Calculated properties

When LiZnScN2 (P3m1) is calculated with a learned potential, Reuss's bound at 300 K, on a structure that the potential relaxed and DFT didn't, the bulk modulus in the Reuss approximation at 300 K computed with a machine-learned force field is 155.0 GPa.